Simulation summary

HSE run on monoclinic IrLa₂Ca₂ in No. 10, Ag at the Ir position, 1 out of 6 finished: ΔE_sub = 1.98 eV
r²SCAN+rVV10 run on tetragonal CuNi₆Ir in No. 123, Zn at the Ir position, 1 out of 4 finished: N(E) within ~0.4 eV of EF = 0.978 states/eV per atom, spin polarisation of the electronic states near the Fermi level = -52.10 %, total spin magnetic moment of the cell = 18.35 μ_B, highest spin magnetic moment among all atomic sites = 1.008 μ_B
SOGGA run on orthorhombic Lu₁₂AsPS₈ in No. 38 (remark: doubtful: it includes the strain energy of another functional's geometry) finished: E_f = -1.67 eV per atom
GGA-PBEsol run on Y2Sc2Ge2N in I4/mmm, (100) surface, 10.6 Å film finished: N(E) within ~0.2 eV of EF = 0.657 states/eV per atom